| Crystal | System | Theory | Remark | Segregation energy from a substitutional site in bulk NiSi (negative if bound) [eV] |
|---|---|---|---|---|
| B on the Si site at the (111) twin boundary in MnP-type NiSi | segregation site: most open Si, boundary area per solute atom = 1.14 nm² | r2SCAN | not checked against measurements | 0.03 |